linzhiite (iron disilicide), In dopant on a Si site, 1 of 16 replaced; PBEsol+DMFT; largest long-lived d-shell local moment in the paramagnetic state: 0.179 μ_B; largest instantaneous d-electron local moment: 1.594 μ_B
tetragonal uranium palladium germanide UPd2Ge2 in I4/mmm, (100) surface, 4.1 Å slab; DFT (PBEsol) (remark: not the ground state); magnetic moment per atom: 0.52 Bohr magnetons per atom
B2 iron monosilicide, Ag dopant on a Fe site, with 12.5% silver; DFT (r2SCAN); cell parameter a: 2.793 angstrom; average nearest-neighbor distance at the 8-coordinate dopant site: 2.530 angstrom; relative change in mean atomic volume: 7.429 %
monoclinic intermetallic Na6MgSn2 in C2/m; DFT (r2SCAN); volume: 29.7 A^3/atom
tetragonal barium gold tin germanide Ba2Au3Sn4Ge in P-4m2, neutral Sn-on-Au antisite (5-fold site), 30-atom simulation cell; hybrid DFT (HSE06); near-Fermi-level density of states (DOS, window half-width ≈ 0.4 eV): 0.293 states/eV per atom
MgAc2O4 in I4/mmm, (100) surface, 3.9 Å film; DFT (r2SCAN); surface energy γ: 0.96 J/m2
rhombohedral yttrium indium phosphide Y2InP in R-3m, (11-20) surface, 3.9 Å slab; r2SCAN+SOC; surface energy γ: 1.16 J/m2
Y3CoTe in P21/m; DFT (r2SCAN); near-Fermi-level density of states (DOS, window half-width ≈ 0.2 eV): 0.705 states/eV per atom
lithium tin bromide LiSnBr3, nanosheet; hybrid DFT (HSE06); calculated maximum gap around the Fermi energy: 3.621 eV; calculated ε(lowest unoccupied) − ε(highest occupied): 3.621 eV
NbCo2Te3 in P21/m, neutral Te vacancy (next to 3 Co and 2 Nb), 24-atom cell; r2SCAN+rVV10; near-Fermi-level density of states (DOS, window half-width ≈ 0.4 eV): 0.491 states/eV per atom; degree of spin polarisation around EF: -40.83 %; total spin magnetic moment of the cell: 10.38 μ_B; max. atomic spin moment ms: 1.780 μ_B
CsGaH4 in Pnma, Sn substituting for Ga, 25% Sn; hybrid DFT (HSE06); calculated maximum gap around the Fermi energy: 1.293 eV; calculated ε(lowest unoccupied) − ε(highest occupied): 0.000 eV
HfNb2N in P4/nmm, (101) surface, 9.3 Å film; r2SCAN+SOC; near-Fermi-level density of states (DOS, window half-width ≈ 0.2 eV): 0.819 states/eV per atom
hexagonal titanium gallium nitride Ti2GaN in P6_3/mmc, In dopant on a Ga site, 1 of 8 replaced; DFT (r2SCAN); cell parameter a: 3.006 angstrom; c-axis length: 13.37 angstrom; average nearest-neighbor distance at the 12-coordinate dopant site: 2.925 angstrom; relative change in mean atomic volume: 1.412 %
monoclinic intermetallic Au8Al in C2/m; DFT (PBEsol); cell parameter a: 9.613 angstrom; lattice parameter b: 8.791 angstrom; c-axis length: 3.896 angstrom
rhombohedral barium ytterbium bismuth oxide Ba2YbBiO6 in R-3, neutral H interstitial, 30-atom simulation cell; DFT (PBEsol); near-Fermi-level density of states (DOS, window half-width ≈ 0.4 eV): 1.654 states/eV per atom
monoclinic potassium thallium indium oxide K2TlInO4 in P2/m, Zn dopant on an In site, 1 of 4 replaced; r2SCAN+rVV10; total spin magnetic moment of the cell: 1 μ_B; max. atomic spin moment ms: 0.188 μ_B